At the HSE06 level, a scandium dopant on a zirconium site (Sc_Zr) in monoclinic zirconia (charge 0, spin 1/2, about C1 symmetry, nucleus: Zr with 7 O at 2.05 to 2.26 Å, 2.26 Å from the atom with the most spin) (remark: a lower, rearranged state exists) shows a quadrupolar coupling constant of ⁹¹Zr of -29.8 MHz, an EFG asymmetry parameter η of 0.61, a spin density integrated over the atom's Voronoi cell of -0.013 electrons, a PAW-sphere s spin population of the atom of -0.002 electrons, a p-orbital spin population in the atom's PAW sphere of -0.001 electrons and a d-projected spin magnetization within the atom's PAW sphere of -0.009 electrons.